First-principles data

1. NiSe (space group P63/mmc), on the lattice of NiS: vdW-DF2 total magnetic moment per atom 0.00 μB per atom